DFT results

(101) face of α-cristobalite (SiO2) bearing 4.9 NH2 groups per square nanometer, (cyclopentadienyl)tris(dimethylamido)hafnium adsorbed, slab cell with a surface area of 1.63 nm² / ωB97M-V//r2SCAN+rVV10 (remark: not checked against measurements; the slab has a lower form; the surface is metastable, as it has a lower form) / molecular E_ads, negative for exothermic adsorption -0.98 eV
bare TiN(100) surface, bis(cyclopentadienyl)nickel adsorbed, slab cell with a surface area of 1.16 nm² / r2SCAN+rVV10 (remark: not checked against measurements; the adsorbed molecule has a nearly broken bond) / molecular E_ads, negative for exothermic adsorption -1.81 eV
bare W(110), MoCl5 adsorbed on a full inhibitor layer of butylsilane (bound by SiH3(nBu) → SiC4H11* + ½ H2; 4.7 per nm²), 1.48 nm² cell / r2SCAN+rVV10 (remark: not checked against measurements; the adsorbed precursor is ionized, so this holds only at about one per cell) / molecular E_ads, negative for exothermic adsorption -1.29 eV
amorphous HfO2 surface with an OH density of 6.7 nm⁻², (cyclopentadienyl)trimethoxohafnium adsorbed on a full inhibitor layer of (dimethylamino)trimethylsilane (bound by SiMe3(NMe2) + H* → SiC3H9* + C2H7N; 2.5 per nm²), slab cell with a surface area of 1.19 nm² / HSE06-D3(BJ)//r2SCAN+rVV10 (remark: not checked against measurements; one patch of a glass that a learned potential made) / molecular E_ads, negative for exothermic adsorption -0.99 eV